First-principles data

formula  case  functional  remark  harmonic wavenumber (intensity-weighted mean) [cm-1]
low-cristobalite SiO2(101) (single-silanol coverage: 4.9 nm⁻²)  band of the umbrella of CH3 bonded to N (6 modes per cell) at the reacting site before the step O-Mo(NMe2)3* → O-MoH(NMe2)2* + MeN=CH2 (earlier: Mo(NMe2)4 binds at O-H and loses NMe2 as HNMe2), 1.6 nm² cell  PBEsol  such values missed their lab check in r2SCAN+rVV10  1361